crystal, system, method, remark, result
α-cristobalite SiO₂(101) surface with 4.9 single silanol groups per nm², "band of the antisymmetric C-H stretch of CH3 bonded to Si (6 modes per cell) at the reacting site before the step O-SiMe3* + Si2Cl6 → O-Si(SiCl3)Cl2* + SiMe3Cl (earlier: SiMe3(NMe2) binds at O-H and loses NMe2 as HNMe2; SiCl3 = trichlorosilyl), 1.6 nm² supercell", PBEsol, "not checked against measurements; rough, from few k-points", "infrared intensity (per cell, summed over both in-plane directions) 15 km/mol"
Si(001)-2×1 with adsorbed H on all spectator sites, "band of the antisymmetric Ge-H stretch of GeH3 bonded to Ge (mixed with the antisymmetric Ge-H stretch of GeH3 bonded to Si; 2 modes per cell) at the reacting site after the step Ge2H6(g) → GeH3* + GeH3* (at the two atoms of one dimer (bare Si and bare Ge)), 2.4 nm² supercell", PBEsol, not checked against measurements; the product may have lower forms, "infrared intensity (per cell, field normal to the surface) 15 km/mol"